Calculated properties

We ran r2SCAN on a neutral H vacancy defect in CsCaH3 in R-3m, #166 (biaxially strained by -1% in the (111) plane (ordered-cell indices), supercell of 45 atoms) and found that its net spin magnetic moment per cell is 1 μB and its highest spin moment of any atom is 0.033 μB.